{"formula": "K2NbSbO6", "sg": "R-3m", "xc": "G0W0 with spin-orbit coupling", "computed band gap [eV]": 3.54}
{"formula": "chromium(II,III) oxide", "sg": "I41/amd", "xc": "r²SCAN+U", "computed band gap [eV]": 1.42}
{"formula": "CaZrNI3", "sg": "P21/c", "xc": "hybrid DFT (HSE06)", "computed band gap [eV]": 2.33}
{"formula": "KAgY2S4", "sg": "R-3m", "xc": "hybrid DFT (HSE06)", "computed band gap [eV]": 3.11}
{"formula": "Te2SeO7", "sg": "Pmn21", "xc": "G0W0 with spin-orbit coupling", "computed band gap [eV]": 5.18}
{"formula": "K2GeCl4F2", "sg": "C2/m", "xc": "DFT (r2SCAN)", "computed band gap [eV]": 3.63}
{"formula": "Cs3AgAuI5", "sg": "Pnma", "xc": "hybrid DFT (HSE06)", "computed band gap [eV]": 3.38}
{"formula": "Cu2TeSe", "sg": "P4mm", "xc": "DFT (r2SCAN)", "computed band gap [eV]": 0.00}